Q: What does r²SCAN+rVV10 give for Ba8NiPd2 in C2/m, monoclinic?
A: The ΔEf is -0.16 eV/atom.